Computed values

[HSE06] BaSrCuO3(100) slab (space group Pmmn), d_slab = 7.4 Å: calculated bandgap = 0.00 eV
[rev-vdW-DF2] ordered MoS0.25Se1.75 (space group P3m1), neutral molybdenum-site vacancy (site 4 of 4), calculated in a cell of 36 atoms (remark: doubtful: the moment doesn't fit the electron count, so bands are partly filled on this k-mesh): net spin magnetization integrated over the cell = 0.809 μ_B, maximum atom-resolved spin moment = 0.085 μ_B
[PBE] Sb2STe2, neutral antimony-site vacancy (6-fold site) in a sheet, 35-atom supercell, referenced to the pure elements (remark: doubtful: it includes the strain energy of another functional's geometry): formation energy E_f = 1.40 eV
[rev-vdW-DF2] Ga2AsBr (space group Pmn21): ΔEf = -0.33 eV atom⁻¹
[PBE] Sb2S3 (space group Pnma), 2D form, 1 ML: calculated minimum direct energy gap = 1.277 eV [observed: bulk Sb2S3 (Pnma): smallest direct gap 1.72 eV (single crystal, direct, optical absorption)]
[PBE] Ga2AlP3 (space group I-4m2): calculated maximum gap around the Fermi energy = 1.661 eV, calculated E_LUMO − E_HOMO = 1.661 eV
[PBEsol] Ge3N4 (space group I-43d), oxygen replacing nitrogen, 1-in-16 replacement: calculated maximum gap around the Fermi energy = 1.334 eV, calculated E_LUMO − E_HOMO = 0.000 eV
[PET-MAD-S 1.6 (machine-learned potential)] Ga2AsSb (space group R3m), (11-20) surface, 10.4 Å film: surface formation energy = 0.56 J/m^2